Computed values

With RPBE, we obtain for In3AlN4 [Cm] (-0.75% biaxial strain in the (001) plane) a theoretical smallest direct gap of 0.352 eV. Calculations on B6N5Sb [R32] with GFN1-xTB (tight binding) (remark: doubtful: it relaxed to a cell whose proportions differ from the given one's by over 8%) yield a volume of 10.7 Å³/atom.